Simulation summary

LAK on r2SCAN geometries predicts that an In atom (neighbours O at 2.03, 2.11 and 2.18 Å; H at 1.77 Å; nearest metal In at 3.06 Å; 1.77 Å from the defect) at an O vacancy holding one H (charge 0; as H on metal; the missing O was bonded to 3 In; nearest metals In at 2.1 Å, In at 2.1 Å, In at 2.2 Å, Zn at 2.9 Å and Ga at 3.5 Å) in amorphous phase of InGaZnO4 (3 K/ps quench) (remark: not checked against measurements; a learned potential made the glass; it may ionize in a larger cell; the isotropic part lacks core polarization; this form is never the stable one in HSE06) has a ¹¹⁵In isotropic hyperfine coupling constant of 387 MHz, a ¹¹⁵In hyperfine interaction along the principal axis of weakest coupling of 348 MHz, a ¹¹⁵In hyperfine coupling tensor principal component (intermediate in magnitude) of 351 MHz and a principal value of A(¹¹⁵In) with the largest magnitude of 462 MHz.
r2SCAN predicts that an In atom (neighbours O at 2.08, 2.09, 2.10, 2.12 and 2.22 Å; nearest metal Ga at 2.88 Å; 2.6 Å from the defect) at an O vacancy (charge +1; the missing O was bonded to 3 In and 1 Ga; nearest metals Ga at 1.8 Å, In at 2.3 Å, In at 2.6 Å, In at 2.7 Å and Ga at 3.6 Å) in amorphous In-Ga mixed oxide with a molar In-to-Ga ratio of 1:1 (remark: not checked against measurements; a learned potential made the glass; this method's Ga and In couplings were 30 to 70% too small in two measured radicals; the isotropic part lacks core polarization; this form is never the stable one in HSE06) has a ¹¹⁵In isotropic hyperfine coupling constant of 66.9 MHz, a ¹¹⁵In hyperfine interaction along the principal axis of weakest coupling of 63.8 MHz, a ¹¹⁵In hyperfine coupling tensor principal component (intermediate in magnitude) of 65.1 MHz and a principal value of A(¹¹⁵In) with the largest magnitude of 72.0 MHz.